Simulation summary

NH$_{2}$- and NH-covered beta-phase Si$_{3}$N$_{4}$(0001) (6.0 and 6.0 per nm², respectively), C atom (in C6H18N3Zr; bonded to 3 H and N; one of 6 alike) of the adsorbed product of the step N-H* + Zr(NMe2)4 → N-Zr(NMe2)3* + HNMe2, adsorption density 0.67 nm⁻²; r²SCAN on r²SCAN+rVV10 geometries (remark: the product may have lower forms); Bader charge of C (ground state): 0.35 e; Bader charge of C (with the core hole, counting its charge): -0.77 e; adsorbate's gain of Bader electrons with the core hole (which overstates the charge transfer): 0.12; range of the initial-state C 1s shifts over the like atoms (highest less lowest): 0.39 eV
bare Ir(111), C atom (bonded to 3 H, and to Ir of the surface) of intact adsorbed CH3, coverage 0.98 per nm²; r²SCAN on r²SCAN+rVV10 geometries; Bader charge of C (ground state): -0.19 e; Bader charge of C (with the core hole, counting its charge): -1.10 e; adsorbate's gain of Bader electrons with the core hole (which overstates the charge transfer): 0.67
amorphous Al$_{2}$O$_{3}$ with 7.2 OH groups/nm², C atom (in C2H6In; bonded to 3 H and In; one of 2 alike) of reacted InMe3 (split into C2H6In (on O) and CH3 (on Al)), adsorption density 0.90 nm⁻²; r²SCAN on r²SCAN+rVV10 geometries (remark: one small patch, and a learned potential made the glass; the surface is metastable, as it has a lower form; other products may be lower); Bader charge of C (ground state): -0.36 e; Bader charge of C (with the core hole, counting its charge): -1.18 e; adsorbate's gain of Bader electrons with the core hole (which overstates the charge transfer): 0.16; range of the initial-state C 1s shifts over the like atoms (highest less lowest): 0.09 eV
Ru(0001) slab with an ordered (2×2) overlayer of O adatoms in threefold hcp positions (¼ monolayer), C atom (in C3H7ClSi; bonded to 3 H and C) of reacted Si(nPr)Cl3 (split into C3H7ClSi (on O and Ru) and 2 × Cl (on Ru)), adsorption density 0.99 nm⁻²; r²SCAN on r²SCAN+rVV10 geometries (remark: other products may be lower; the hole is probably overscreened in this small cell; a charge-transfer final state, so the main line may lie higher); Bader charge of C (with the core hole, counting its charge): -1.09 e; adsorbate's gain of Bader electrons with the core hole (which overstates the charge transfer): 0.64
CH$_{3}$-terminated amorphous SiO$_{2}$ (4.1 Si-CH$_{3}$ nm⁻²), C atom (in a molecule with no bond to the surface; bonded to 3 H and C) of intact adsorbed BuPO3H2, adsorption density 0.69 nm⁻²; r²SCAN on r²SCAN+rVV10 geometries (remark: one small patch, and a learned potential made the glass); Bader charge of C (ground state): -0.02 e; Bader charge of C (with the core hole, counting its charge): -1.08 e; adsorbate's gain of Bader electrons with the core hole (which overstates the charge transfer): 0.04
bare (110) face of NiAl, C atom (bonded to 3 H and C; one of 2 alike) of intact adsorbed SiH3(NEt2), adsorption density 1.08 nm⁻²; r²SCAN on r²SCAN+rVV10 geometries (remark: the hole is probably overscreened in this small cell); Bader charge of C (with the core hole, counting its charge): -1.13 e; adsorbate's gain of Bader electrons with the core hole (which overstates the charge transfer): 0.43
hydroxylated ($\bar{1}$11) surface of monoclinic HfO$_{2}$ with 2.3 terminal and 2.3 bridging OH groups per nm², C atom (in C3H9Si; bonded to 3 H and Si; one of 3 alike) of reacted SiMe3Cl (split into C3H9Si (on O) and Cl (on Hf)), adsorption density 0.76 nm⁻²; r²SCAN on r²SCAN+rVV10 geometries (remark: other products may be lower); Bader charge of C (ground state): -0.73 e; Bader charge of C (with the core hole, counting its charge): -1.40 e; adsorbate's gain of Bader electrons with the core hole (which overstates the charge transfer): 0.10; range of the initial-state C 1s shifts over the like atoms (highest less lowest): 0.15 eV
uncovered (111) face of platinum, C atom (in CO; bonded to O, and to 3 Pt of the surface) of the adsorbed product of the step Mo(CO)6 → Mo(CO)5* + CO*, adsorption density 0.94 nm⁻²; r²SCAN on r²SCAN+rVV10 geometries (remark: the program warned about the relaxation's electronic state; the product may have lower forms); Bader charge of C (ground state): 0.90 e; Bader charge of C (with the core hole, counting its charge): 0.15 e; adsorbate's gain of Bader electrons with the core hole (which overstates the charge transfer): 1.19
0.5 ML O(3-fold hollow)/Mo(110)-(2×1), C atom (bonded to 3 H and C; one of 2 alike) of intact adsorbed ZnEt2, adsorption density 0.89 nm⁻²; r²SCAN on r²SCAN+rVV10 geometries (remark: at best metastable, as a reacted form is lower); Bader charge of C (ground state): 0.06 e; Bader charge of C (with the core hole, counting its charge): -1.09 e; adsorbate's gain of Bader electrons with the core hole (which overstates the charge transfer): 0.43; range of the initial-state C 1s shifts over the like atoms (highest less lowest): 0.25 eV
bare TiN(100), C atom (bonded to 3 H and C) of intact adsorbed Si(nPr)Cl3, coverage 0.86 per nm²; r²SCAN on r²SCAN+rVV10 geometries (remark: at best metastable, as a reacted form is lower; a bond of the surface opens; the hole is probably overscreened in this small cell); Bader charge of C (with the core hole, counting its charge): -1.14 e; adsorbate's gain of Bader electrons with the core hole (which overstates the charge transfer): 0.51
uncovered (111) face of rhodium, C atom (in C6H5CoO; bonded to H, 2 C and Co; one of 5 alike) of the adsorbed product of the step CoCp(CO)2 → Co(C5H5)(CO)* + CO*, adsorption density 1.01 nm⁻²; r²SCAN on r²SCAN+rVV10 geometries (remark: the product may have lower forms); Bader charge of C (ground state): -0.10 e; range of the initial-state C 1s shifts over the like atoms (highest less lowest): 0.10 eV
adsorbate-free Si(100) with buckled Si-Si dimers in a p(2×2) arrangement, C atom (bonded to 3 H and Al; one of 2 alike) of intact adsorbed AlMe2Cl, adsorption density 0.85 nm⁻²; r²SCAN on r²SCAN+rVV10 geometries (remark: partly dissociated, with a bond stretched by over 18%; at best metastable, as a reacted form is lower); Bader charge of C (ground state): -0.69 e; Bader charge of C (with the core hole, counting its charge): -1.39 e; adsorbate's gain of Bader electrons with the core hole (which overstates the charge transfer): 0.19
bare (110) face of RuAl, C atom (bonded to H, 2 C and Ru, and to Ru of the surface; one of 2 alike) of intact adsorbed (benzene)(1,3-cyclohexadiene)ruthenium, adsorption density 1.00 nm⁻²; r²SCAN on r²SCAN+rVV10 geometries (remark: partly dissociated, with a bond stretched by over 18%; at best metastable, as a reacted form is lower); Bader charge of C (ground state): -0.25 e; Bader charge of C (with the core hole, counting its charge): -1.17 e; adsorbate's gain of Bader electrons with the core hole (which overstates the charge transfer): 0.83
bare monoclinic ZrO2(-111), C atom (in C6H18N3Zr; bonded to 3 H and N; C-N 1.46 Å) of reacted Zr(NMe2)4 (split into C6H18N3Zr (on O and Zr) and C2H6N (on Zr)), coverage 0.75 per nm²; r²SCAN on r²SCAN+rVV10 geometries (remark: other products may be lower); Bader charge of C (ground state): 0.29 e; Bader charge of C (with the core hole, counting its charge): -0.80 e; adsorbate's gain of Bader electrons with the core hole (which overstates the charge transfer): 0.20
bare a-InGaZnO$_{4}$, C atom (in CF; bonded to F, and to O and Ga of the surface) of reacted CF2 (split into CF (on Ga and O) and F (on Ga and Zn)), adsorption density 0.86 nm⁻²; r²SCAN on r²SCAN+rVV10 geometries (remark: one small patch, and a learned potential made the glass; other products may be lower); Bader charge of C (ground state): 1.35 e
gaseous isopropoxodimethylaluminium (AlMe2(OiPr)), C atom (bonded to H, O and 2 C), one molecule in free space; r²SCAN on r²SCAN+rVV10 geometries; Bader charge of C (ground state): 0.58 e; Bader charge of C (with the core hole, counting its charge): -0.53 e